Calculated properties

## F-43m TiPtGe(100) on P-1 Nb2Se9(001)
r²SCAN+rVV10 with HSE06 band edges results
valence offset (film less substrate): 0.323 eV
conduction offset (film less substrate): 0.340 eV

## Cu₃ScO₆ (space group C2/m)
r2SCAN results
remark: the crystal is unstable
energy given off on taking up solid Mg: 8.50 eV per Mg atom